r2SCAN+rVV10 run on one adsorbed In atom on an Pt(111) substrate (remark: the program warned about an electronic state) finished: distance to the nearest Pt atom (at the easiest hop's saddle) = 2.67 Å, height above the clean surface's outermost atom (at the easiest hop's saddle) = 2.27 Å, Bader charge (at the easiest hop's saddle) = 0.65 e, magnitude of its Hirshfeld spin moment (at the easiest hop's saddle) = 0.00 μB